## Pb3VO4(PO4) (space group R3m), gap: HSE06
the Bethe-Salpeter equation (on r2SCAN's bands) results
lowest singlet exciton binding energy from the Bethe–Salpeter equation: 0.891 eV
first bright exciton energy above S1: 51 meV
offset above S1 of the lowest singlet exciton that is not optically dark: 51 meV
total oscillator strength per unit volume of the lowest-energy bright exciton: 0.64 per nm³
lowest bright exciton oscillator strength for optimally polarised light: 1.0 per nm³
singlet–triplet exchange splitting of the lowest exciton: 286.2 meV